r2SCAN predicts that Cu2Mo2O12TiV (P1) has a formation enthalpy of -2.05 eV/atom.

r2SCAN gives the (113) surface of Zr5Si4 (P41212) a surface energy σ of 2.04 J m⁻².

r2SCAN predicts that MgN2Ru(110) surface (Pna2_1) has a surface energy σ of 1.06 J m⁻².

r²SCAN+U predicts that MnAl2GeO6 (R3) has a formation enthalpy of -2.65 eV/atom.

r²SCAN+rVV10 predicts that Cs4F2O (Cmmm) (remark: without LO-TO splitting) has a maximum zone-center phonon frequency (no LO-TO splitting) of 275 cm-1.

HSE06 predicts that AsNa2PrS3Se (P2_1) (remark: 4f levels left out) has a calculated bandgap of 1.97 eV.

r²SCAN+rVV10 predicts that F2O(013) surface (Imm2) has a surface energy σ of 0.11 J m⁻².

r²SCAN with independent particles and HSE06's gap, at long wavelengths predicts that Au3GdO6 (P-3m1) (gap: HSE06, wavelength: 589, thickness: 500) has a n(0) (IPA) of 2.33 and a zero-frequency birefringence at the independent-particle level of 0.340.

optB86b-vdW predicts that NaPt2S3 (P-3m1) has a formation enthalpy of -0.63 eV/atom.

r2SCAN predicts that Ti5Sn2H8 (P4/mmm) has an average volume per atom of 10.2 Å3/atom.

Boltzmann equation in r²SCAN predicts that Cs2Hf7O15 (C2/m) (temperature: 300) has an average frequency-normalised phonon broadening at 300 K at the r2SCAN level of 1.8 % and an off-diagonal share of the lattice thermal conductivity at 300 K from r2SCAN Boltzmann transport of 12.05 %.

r2SCAN predicts that CuHfNb2 (P4_2/mmc) has a compression modulus of 157 GPa.